Simulation summary

r²SCAN+U+rVV10 predicts that Mn2Sb3O6Cl (space group P2/c, No. 13) has a hole mass (along b) of 3.6 m_e, a hole mass (at 21° from a) of 6.6 m_e and a hole mass (along [101]) of 14 m_e.
r2SCAN predicts that Ga3Cu4NiY2 (space group P-4m2, No. 115) has a colour CIELAB (L*) of 84, a colour CIELAB (a*) of -1, a colour CIELAB (b*) of 16 and a colour CIELAB (C*) of 16.